Computed values

Formula & Space group & Functional & Result \\
\hline
CrNi9Zr2 & P4/mmm & r2SCAN meta-GGA & L* 83; a* coordinate in CIELAB color space 1; b* value 0.00; C* (CIELAB color) 1 \\
Ac2CIN3 & Cmmm & r2SCAN meta-GGA & ⟨V_Bader⟩(Ac) 24.2 Å^3; ⟨V_Bader⟩(C) 6.9 Å^3; ⟨V_Bader⟩(N) 18.3 Å^3; ⟨V_Bader⟩(I) 41.7 Å^3 \\
Au2P3 & C2/m & r2SCAN meta-GGA & shear modulus μ 35.6 GPa; Young's modulus 95.0 GPa; Poisson's ratio ν 0.33; mass density 8.42 g/cm3; bulk modulus 89.4 GPa; Ranganathan–Ostoja-Starzewski anisotropy index 2.0 \\
BaCuN & C2/c & r2SCAN meta-GGA & solar-weighted absorptance of an optically thick sample 71 %; visible light transmittance of a 10 nm film 51 %; bandwidth of hyperbolic dispersion 0.00 eV; average interband ε₂ between 800 and 2500 nm 3.2 \\
DyNiSn & Pnma & r2SCAN meta-GGA & n(Dy 5d) per atom summed over filled states 2.2; centre of gravity of the occupied Dy 5d states with respect to the Fermi energy -2.36 eV; n(Ni 3d) per atom summed over filled states 8.9; centre of gravity of the occupied Ni 3d states with respect to the Fermi energy -1.70 eV; n(Sn 5s) per atom summed over filled states 1.3; centre of gravity of the occupied Sn 5s states with respect to the Fermi energy -7.87 eV \\
CrO8P2Sr & P-1 & r²SCAN+U shifted to the HSE06 gap & long-wavelength index of refraction 1.94; electronic part of the relative permittivity (ε_el) 3.75; refractive index n (λ = 589 nm) 2.07; birefringence in the long-wavelength limit 0.271; optical anisotropy Δn (589 nm) 0.493; optical absorption edge at 1 μm⁻¹ (direct transitions only) 1.83 eV \\
Al3Cu12Ge & P4/mmm & r2SCAN meta-GGA & computed VBM–CBM gap 0.00 eV \\
Ag3Pd3RhO8 & P-1 & r2SCAN meta-GGA & heat of formation -0.45 eV atom⁻¹ \\
O6Ru2Sr & P63/mcm & r2SCAN meta-GGA & dE_g/dP -5.7 meV/GPa; computed band gap volume deformation potential 0.55 eV; computed direct-gap volume deformation potential a_V 0.34 eV; volume dependence of the magnetic moment, ∂ln m/∂ln V 0.21; bulk modulus 96.0 GPa \\
LiBiS2 & R-3m & r2SCAN meta-GGA & ⟨V_Bader⟩(Li) 4.0 Å^3; ⟨V_Bader⟩(Bi) 21.2 Å^3; ⟨V_Bader⟩(S) 30.4 Å^3 \\
Sr6HoSc(BO3)6 & R-3 & r2SCAN meta-GGA & elastic tensor component C11 130 GPa; elastic tensor component C12 45.3 GPa; elastic tensor component C13 49.2 GPa; elastic tensor component C33 180 GPa; elastic tensor component C44 48.4 GPa; elastic tensor component C14 -3.0 GPa \\
MoRu2Zn & P4/mmm & r2SCAN meta-GGA & R(450 nm) 58 %; R(550 nm) 61 %; R(633 nm) 58 %; R(650 nm) 57 % \\